DFT results

C<sub>32</sub>H<sub>28</sub>MnO<sub>10</sub> (P-1) was studied in HSE06 hybrid DFT, where its calculated minimum direct band gap equals 2.71 eV. Within HSE06 hybrid DFT, ErSbO<sub>4</sub> (P2<sub>1</sub>/c) (remark: 4f levels left out) is found to have a calculated minimum direct band gap of 4.43 eV, a calculated band gap in the presence of spin-orbit coupling of 4.31 eV and a calculated direct gap E<sub>g</sub>,dir with spin-orbit coupling included of 4.42 eV. TlCu<sub>2</sub>Br<sub>2</sub>Cl (Cmcm) was studied in HSE06 hybrid DFT, where its calculated minimum direct band gap equals 3.44 eV, its calculated band gap in the presence of spin-orbit coupling equals 3.04 eV and its calculated direct gap E<sub>g</sub>,dir with spin-orbit coupling included equals 3.25 eV. AgAl(SeO<sub>4</sub>)<sub>2</sub> (P-3) was studied in HSE06 hybrid DFT, where its calculated minimum direct band gap equals 4.56 eV, its calculated band gap in the presence of spin-orbit coupling equals 4.40 eV and its calculated direct gap E<sub>g</sub>,dir with spin-orbit coupling included equals 4.40 eV. SrIrF<sub>6</sub> (Fm-3m) was studied in r2SCAN meta-GGA, where its calculated minimum direct band gap equals 0.43 eV. Li<sub>3</sub>CaReN<sub>3</sub> (R-3) was studied in HSE06 hybrid DFT, where its calculated minimum direct band gap equals 1.95 eV, its calculated band gap in the presence of spin-orbit coupling equals 1.80 eV and its calculated direct gap E<sub>g</sub>,dir with spin-orbit coupling included equals 1.89 eV. Within r2SCAN meta-GGA, Na<sub>6</sub>PtF<sub>12</sub> (P-1) is found to have a calculated minimum direct band gap of 0.66 eV and a calculated band gap in the presence of spin-orbit coupling of 0.34 eV. Within HSE06 hybrid DFT, C10H6Cl4GaNSe2 (P-1) is found to have a calculated minimum direct band gap of 1.84 eV and a calculated band gap in the presence of spin-orbit coupling of 1.73 eV. Within HSE06 hybrid DFT, CuPtSbS3 (P212121) is found to have a calculated minimum direct band gap of 1.38 eV, a calculated band gap in the presence of spin-orbit coupling of 1.19 eV and a calculated direct gap E<sub>g</sub>,dir with spin-orbit coupling included of 1.29 eV. Within HSE06 hybrid DFT, C<sub>15</sub>H<sub>14</sub>F<sub>2</sub>N<sub>2</sub>O (P2<sub>1</sub>2<sub>1</sub>2) is found to have a calculated minimum direct band gap of 5.01 eV and a calculated band gap in the presence of spin-orbit coupling of 4.72 eV. Within HSE06 hybrid DFT, TlSr<sub>2</sub>CoO<sub>5</sub> (Cmc2<sub>1</sub>) is found to have a calculated minimum direct band gap of 2.80 eV and a calculated band gap in the presence of spin-orbit coupling of 2.60 eV. Ba<sub>2</sub>ScO<sub>3</sub>F (P4/nmm) was studied in r2SCAN meta-GGA, where its calculated minimum direct band gap equals 4.19 eV. C<sub>15</sub>H<sub>17</sub>F<sub>2</sub>NO (P-1) was studied in HSE06 hybrid DFT, where its calculated minimum direct band gap equals 4.81 eV and its calculated band gap in the presence of spin-orbit coupling equals 4.62 eV. RbGePo<sub>3</sub> (P-1) was studied in r²SCAN+rVV10, where its calculated minimum direct band gap equals 0.54 eV and its calculated band gap in the presence of spin-orbit coupling equals 0.32 eV. Within HSE06 hybrid DFT, half-Heusler TiNiPb is found to have a calculated minimum direct band gap of 1.49 eV, a calculated band gap in the presence of spin-orbit coupling of 0.44 eV and a calculated direct gap E<sub>g</sub>,dir with spin-orbit coupling included of 1.21 eV. Within HSE06 hybrid DFT, RbKCa<sub>2</sub>As<sub>2</sub> (P4mm) is found to have a calculated minimum direct band gap of 2.29 eV and a calculated band gap in the presence of spin-orbit coupling of 2.06 eV.